Computed values

The (111) surface of NiCd3 (Pm-3m) (7.1 Å film) was studied in r2SCAN (remark: doubtful), where its density of electronic states g(E) within roughly 0.2 eV on either side of the Fermi level equals 0.637 states/eV per atom.
The (110) surface plane of intermetallic Zr2ZnIn (Pmmm) (slab thickness = 9.9 Å) was studied in WC, where its density of electronic states g(E) within roughly 0.2 eV on either side of the Fermi level equals 0.974 states/eV per atom.
Within PBEsol, the (110) surface plane of intermetallic Ru2Ir3Zn (P4/mmm) (slab thickness = 7.6 Å) is found to have a density of electronic states g(E) within roughly 0.2 eV on either side of the Fermi level of 1.157 states/eV per atom.
The (110) surface of ScAg2Zn (P4mm) (7.0 Å film) was studied in N12, where its density of electronic states g(E) within roughly 0.2 eV on either side of the Fermi level equals 0.759 states/eV per atom.
The (11-20) surface plane of AlB2-type Ga2Ba (P6/mmm) (slab thickness = 4.4 Å) was studied in HSE06 (remark: doubtful), where its density of electronic states g(E) within roughly 0.2 eV on either side of the Fermi level equals 0.368 states/eV per atom.
A (11-20) slab of BaYZn2Ge2 (barium yttrium zinc germanide) (roughly 8 angstroms thick, using the ordered phase's crystallographic axes) was studied in r2SCAN, where its density of electronic states g(E) within roughly 0.2 eV on either side of the Fermi level equals 0.685 states/eV per atom.
The (010) surface plane of intermetallic Ta5Sn (Cmmm) (slab thickness = 6.8 Å) was studied in MS-B86bl, where its density of electronic states g(E) within roughly 0.2 eV on either side of the Fermi level equals 1.544 states/eV per atom.
intermetallic Y5PdCu4 (P4/mmm) was studied in PBEsol, where its density of electronic states g(E) within roughly 0.2 eV on either side of the Fermi level equals 0.639 states/eV per atom.
Within vdW-DF-C09, a (11-20) slab of IrRhZn4Si2 (iridium rhodium zinc silicide) (thickness ≈ 8 Å) is found to have a density of electronic states g(E) within roughly 0.2 eV on either side of the Fermi level of 0.295 states/eV per atom.
FePt3Ga (C2/c) was studied in HISS, where its density of electronic states g(E) within roughly 0.2 eV on either side of the Fermi level equals 0.254 states/eV per atom, its electron spin polarization in an energy window around EF equals -19.84 % and its maximum local spin moment equals 3.735 μB.
The (001) surface plane of Np2Se5 (neptunium selenide) (P42/nmc) (slab thickness = 15.5 Å) was studied in r2SCAN, where its density of electronic states g(E) within roughly 0.2 eV on either side of the Fermi level equals 0.575 states/eV per atom and its electron spin polarization in an energy window around EF equals 80.09 %.
Within PBEsol, the (001) surface plane of intermetallic FePt2Ni6 (C2/m) (slab thickness = 14.4 Å) is found to have a density of electronic states g(E) within roughly 0.2 eV on either side of the Fermi level of 1.246 states/eV per atom, an electron spin polarization in an energy window around EF of -57.27 % and a maximum local spin moment of 2.871 μB.
Within PBEsol, a (001) slab of InSe (indium selenide) (thickness ≈ 9 Å, Ga substituted for the outermost In) is found to have a density of electronic states g(E) within roughly 0.2 eV on either side of the Fermi level of 0.410 states/eV per atom.
Within PBEsol, the (11-20) surface plane of ordered Hf1.5Zr0.5BiAs (P3m1) (slab thickness = 5.9 Å) is found to have a density of electronic states g(E) within roughly 0.2 eV on either side of the Fermi level of 0.456 states/eV per atom.
Within PBEsol, the (10-11) surface plane of intermetallic Fe2CoNi2 (R-3m) (slab thickness = 8.5 Å) (remark: doubtful: the cells may differ in a second way, such as a distortion that only some of them made, so their differences needn't come from the stated change) is found to have a density of electronic states g(E) within roughly 0.2 eV on either side of the Fermi level of 1.073 states/eV per atom.
Within HSE06+D3(BJ), a two-dimensional (2D) nanosheet of TaSe2 (tantalum selenide) (P-6m2) (3L) is found to have a density of electronic states g(E) within roughly 0.2 eV on either side of the Fermi level of 0.651 states/eV per atom.
The (100) surface plane of intermetallic Ta2NbMo5 (I4/mmm) (slab thickness = 9.0 Å) was studied in HSE06, where its density of electronic states g(E) within roughly 0.2 eV on either side of the Fermi level equals 0.614 states/eV per atom.
The (100) surface of BaScAu (P4/nmm) (12.0 Å film) was studied in HSE06, where its density of electronic states g(E) within roughly 0.2 eV on either side of the Fermi level equals 0.973 states/eV per atom.
The (101) surface plane of intermetallic Ti3Mo2Zn (P4/mmm) (slab thickness = 9.0 Å) was studied in AM05 (remark: doubtful: the average over energy may be far from the value at the Fermi level itself, and can even change the other way), where its density of electronic states g(E) within roughly 0.2 eV on either side of the Fermi level equals 1.114 states/eV per atom.
The (010) surface plane of ordered W0.5Mo0.5Ge0.5Si1.5 (Cmcm) (slab thickness = 7.9 Å) was studied in HSE06, where its density of electronic states g(E) within roughly 0.2 eV on either side of the Fermi level equals 0.234 states/eV per atom.
The (10-10) surface plane of intermetallic Ca2Cu3Ga (P63/mmc) (slab thickness = 4.6 Å) was studied in HSE06, where its density of electronic states g(E) within roughly 0.2 eV on either side of the Fermi level equals 0.517 states/eV per atom.
The (0001) surface plane of intermetallic Ga3Bi (P63/mmc) (slab thickness = 6.9 Å) was studied in r2SCAN (remark: doubtful), where its density of electronic states g(E) within roughly 0.2 eV on either side of the Fermi level equals 0.348 states/eV per atom.
Within SG4, the (10-10) surface plane of In3Ga4Ge2 (indium gallium germanide) (P-62m) (slab thickness = 12.5 Å) is found to have a density of electronic states g(E) within roughly 0.2 eV on either side of the Fermi level of 0.423 states/eV per atom.
The (11-20) surface of Sc3Zn2Ga (P-3m1) (7.0 Å film) was studied in PBEsol, where its density of electronic states g(E) within roughly 0.2 eV on either side of the Fermi level equals 0.884 states/eV per atom.
The (110) surface plane of intermetallic YAuCuIn (F-43m) (slab thickness = 7.1 Å) was studied in PBEsol, where its density of electronic states g(E) within roughly 0.2 eV on either side of the Fermi level equals 0.585 states/eV per atom.
Within PBEsol, Ti3Mo (Imma) is found to have a density of electronic states g(E) within roughly 0.2 eV on either side of the Fermi level of 1.389 states/eV per atom.
Ti6Sn2O (P-3m1) was studied in HSE06, where its density of electronic states g(E) within roughly 0.2 eV on either side of the Fermi level equals 0.551 states/eV per atom.
A (100) film of Ag3Sn (about 9 Å thick ({11-20} on the underlying hexagonal axes)) was studied in PBEsol (remark: doubtful), where its density of electronic states g(E) within roughly 0.2 eV on either side of the Fermi level equals 0.458 states/eV per atom.
Within vdW-DF3-opt1, the (110) surface of TiPdNiAl (F-43m) (12.8 Å film) is found to have a density of electronic states g(E) within roughly 0.2 eV on either side of the Fermi level of 0.776 states/eV per atom.
A (0001) film of Mg2CuAl (about 13 Å thick (on the ordered crystal's own axes), with Ca for the outermost Mg) was studied in HLE17, where its density of electronic states g(E) within roughly 0.2 eV on either side of the Fermi level equals 0.498 states/eV per atom.
Within r2SCAN+rVV10, Sc3C (scandium carbide) (R-3m) is found to have a density of electronic states g(E) within roughly 0.2 eV on either side of the Fermi level of 1.258 states/eV per atom and an average vF of 1.653 10⁵ m/s.
The (10-10) surface plane of YTaN2 (yttrium tantalum nitride) (R-3m) (slab thickness = 4.6 Å) was studied in BLYP, where its density of electronic states g(E) within roughly 0.2 eV on either side of the Fermi level equals 0.326 states/eV per atom.